Computed values

We ran r²SCAN on an O atom (bonded to 3 In and 1 Zn at 2.04 to 2.22 Å) in amorphous indium zinc oxide with an atomic In:Zn ratio of 5:1 (defect-free quenched configuration #5) (remark: such values missed their lab check; a learned potential made the glass; the sign means little, as η is near 1) and found that its oxygen-17 quadrupolar coupling C_Q is 2.31 MHz and its quadrupolar asymmetry is 0.97.